1. BaSrLaCa3 (I4/mmm, #139): HSE12s density of states within about 0.4 eV of the Fermi level 1.326 states/eV per atom, energy of mixing from BaSr2Ca3 and BaLa2Ca3 in the P4/mmm structure 26.16 meV/atom
2. ordered Mg0.5Hg0.5O (C2/c, #15): r2SCAN hole mass (harmonic mean over directions) 1.116 m_e
3. TaNi4 (I4/m, #87): EAM (force field) lowest optical phonon at the zone centre (negative if imaginary) 164.5 cm⁻¹
4. La2ZrInO (P4/mmm): r2SCAN energy of formation -1.41 eV/atom
5. ThOsH6 (R-3m, #166), at 2 GPa: SevenNet-l3i5 (machine-learned potential) volume 8.8 Å³/atom
6. NaAgO2 (C2/c, #15): r2SCANh theoretical smallest direct gap 2.765 eV
7. BeHgZnSe3 (Imm2, #44): AFQMC cohesive energy 2.867 eV/atom
8. Sn2PbSi (I-42d, #122): r2SCAN lattice constant a 6.392 Å, lattice constant c 12.63 Å, density 6.083 g/cm³, mean distance to the nearest neighbour 2.694 Å, shortest distance from Sn to its first shell of neighbours 2.624 Å, longest distance from Sn to its first shell of neighbours 2.904 Å